single Ru atom on free-standing graphene with an N-doped divacancy (4 rim C atoms replaced by N), at the highest point of the minimum-energy path through the sheet; r²SCAN+rVV10; out-of-plane distance from the center plane of the sheet: 0.00 Å; Bader charge of Ru: 1.17 e; Hirshfeld spin population of Ru, N↑ − N↓: 1.67 μB; total magnetisation: 2 μB; closest Ru–N distance: 1.95 Å; deformation energy of the sheet: 0.83 eV
one K atom on suspended single-layer 1T-SnS$_{2}$ with a closest-spaced pair of V_S, one per face, at its landing site; r²SCAN+rVV10 (remark: this method missed its lab check); out-of-plane distance from the center plane of the sheet: 3.29 Å
single V atom on free-standing graphene with a C monovacancy whose 3 edge atoms are substituted by N, at its landing site; r²SCAN+rVV10 (remark: this method missed its lab check); out-of-plane distance from the center plane of the sheet: 1.28 Å
single Al atom on free-standing graphene with a 3-atom vacancy cluster (trivacancy), at the highest point of the minimum-energy path through the sheet; r²SCAN+rVV10; out-of-plane distance from the center plane of the sheet: 0.01 Å; Bader charge of Al: 2.35 e; Hirshfeld spin population of Al, N↑ − N↓: 0.04 μB; total magnetisation: 1 μB; closest Al–C distance: 1.85 Å; deformation energy of the sheet: 1.69 eV
one W atom on free-standing single-layer h-BN with a tetravacancy (one N and its three neighbours) where O replaces each of the 6 rim atoms, at the highest point of the minimum-energy path through the sheet; r²SCAN+rVV10; out-of-plane distance from the center plane of the sheet: 0.00 Å; Bader charge of W: 0.28 e; Hirshfeld spin population of W, N↑ − N↓: 3.69 μB; total magnetisation: 4 μB; closest W–O distance: 2.57 Å; closest W–B distance: 2.96 Å
one Nb atom on free-standing graphene with a six-atom hole (one ring) whose 6 rim atoms each carry one F, at the transition state for passing through; r²SCAN+rVV10; out-of-plane distance from the center plane of the sheet: 1.82 Å; Bader charge of Nb: 1.27 e; Hirshfeld spin population of Nb, N↑ − N↓: 2.05 μB; total magnetisation: 3 μB; closest Nb–C distance: 2.05 Å; closest Nb–F distance: 2.07 Å
Rh adatom on freestanding pristine 1H-MoS$_{2}$ monolayer, biaxially stretched by 6%, at its landing site; r²SCAN+rVV10 (remark: this method missed its lab check); out-of-plane distance from the center plane of the sheet: 2.59 Å
Al adatom on freestanding pristine 1H-MoS$_{2}$ monolayer, biaxially stretched by 4%, at its landing site; r²SCAN+rVV10 (remark: this method missed its lab check); out-of-plane distance from the center plane of the sheet: 3.22 Å
one Ta atom on suspended single-layer 1T-HfSe$_{2}$ with a closest-spaced pair of V_Se, one per face, at its landing site; r²SCAN+rVV10 (remark: this method missed its lab check); out-of-plane distance from the center plane of the sheet: 1.73 Å
one Ru atom on free-standing monolayer 1H-WS2 with one W vacancy, at its deepest site; r²SCAN+rVV10; out-of-plane distance from the center plane of the sheet: 0.00 Å; Bader charge of Ru: 0.66 e; Hirshfeld spin population of Ru, N↑ − N↓: 0.60 μB; total magnetisation: 2 μB; closest Ru–S distance: 2.37 Å; closest Ru–W distance: 3.06 Å
Nb single atom on free-standing 1L h-BN with a four-atom vacancy cluster (one N plus three neighbours) terminated by 6 H, one per rim atom, at its landing site; r²SCAN+rVV10 (remark: this method missed its lab check); out-of-plane distance from the center plane of the sheet: 2.31 Å
one In atom on suspended single-layer 1T-TiS$_{2}$ with a closest-spaced pair of V_S, one per face, at the highest point of the minimum-energy path through the sheet; r²SCAN+rVV10; out-of-plane distance from the center plane of the sheet: 1.48 Å; Bader charge of In: 0.59 e; Hirshfeld spin population of In, N↑ − N↓: 0.01 μB; total magnetisation: 3 μB; closest In–S distance: 2.68 Å; closest In–Ti distance: 3.01 Å
one Zn atom on free-standing single-layer h-BN with a one-ring hole of six atoms, mono-H-terminated at its 6 rim atoms, at the highest point of the minimum-energy path through the sheet; r²SCAN+rVV10; out-of-plane distance from the center plane of the sheet: 0.26 Å; Bader charge of Zn: 0.13 e; Hirshfeld spin population of Zn, N↑ − N↓: 0.00 μB; total magnetisation: 0 μB; closest Zn–H distance: 2.09 Å; deformation energy of the sheet: 0.67 eV
one Cu atom on a free-standing pristine HfSe$_{2}$ monolayer with the octahedral 1T structure, at the highest point of the minimum-energy path through the sheet; r²SCAN+rVV10; out-of-plane distance from the center plane of the sheet: 0.41 Å; Bader charge of Cu: 0.14 e; closest Cu–Se distance: 2.24 Å; closest Cu–Hf distance: 2.49 Å; deformation energy of the sheet: 2.11 eV
one Sb atom on suspended single-layer 1H-MoSe$_{2}$ with a vacancy cluster of one Mo plus its six nearest-neighbour Se atoms, at its landing site; r²SCAN+rVV10 (remark: this method missed its lab check); out-of-plane distance from the center plane of the sheet: 0.00 Å
one Sc atom on free-standing monolayer h-BN with a six-atom hole (one ring) whose 6 rim atoms each carry one H, at the transition state for passing through; r²SCAN+rVV10; out-of-plane distance from the center plane of the sheet: 0.02 Å; Bader charge of Sc: 1.10 e; Hirshfeld spin population of Sc, N↑ − N↓: 0.67 μB; total magnetisation: 1 μB; closest Sc–H distance: 1.93 Å; closest Sc–B distance: 2.23 Å
one Fe atom on free-standing monolayer 1H-WSe2 with two neighbouring empty Se columns, where it lands; r²SCAN+rVV10 (remark: this method missed its lab check); out-of-plane distance from the center plane of the sheet: 1.64 Å
Pd adatom on free-standing 1H-MoS$_{2}$ monolayer with a θ = 21.8° 5-7 tilt GB featuring Mo-Mo bonds, at the highest point of the minimum-energy path through the sheet; r²SCAN+rVV10; out-of-plane distance from the center plane of the sheet: 0.00 Å; Bader charge of Pd: -0.10 e; Hirshfeld spin population of Pd, N↑ − N↓: 0.00 μB; total magnetisation: 0 μB; closest Pd–Mo distance: 2.44 Å; closest Pd–S distance: 2.47 Å
Ni single atom on free-standing 1L h-BN with a four-atom vacancy cluster (one N plus three neighbours) terminated by 6 H, one per rim atom, at its landing site; r²SCAN+rVV10 (remark: this method missed its lab check); out-of-plane distance from the center plane of the sheet: 1.58 Å
single Ca atom on free-standing graphene with a C monovacancy, at its landing site; r²SCAN+rVV10 (remark: this method missed its lab check); out-of-plane distance from the center plane of the sheet: 2.00 Å
single Cu atom on free-standing monolayer 1H-TaS$_{2}$ with a single Ta vacancy, at the highest point of the minimum-energy path through the sheet; rev-vdW-DF2; out-of-plane distance from the center plane of the sheet: 1.20 Å; Bader charge of Cu: 0.43 e; Hirshfeld spin population of Cu, N↑ − N↓: 0.00 μB; total magnetisation: 0 μB; closest Cu–S distance: 2.19 Å; closest Cu–Ta distance: 3.03 Å
one Ag atom on free-standing monolayer 1H-MoS2 with Nb in place of one Mo, where it lands; r²SCAN+rVV10 (remark: this method missed its lab check); out-of-plane distance from the center plane of the sheet: 3.23 Å
one Ag atom adsorbed on free-standing monolayer graphene with a pentagon-heptagon grain boundary of tilt angle 21.8°, at its landing site; r²SCAN+rVV10 (remark: this method missed its lab check); out-of-plane distance from the center plane of the sheet: 2.47 Å
one Mg atom on free-standing monolayer h-BN with a single B vacancy whose 3 rim atoms are replaced by O, where it lands; r²SCAN+rVV10 (remark: this method missed its lab check); out-of-plane distance from the center plane of the sheet: 3.03 Å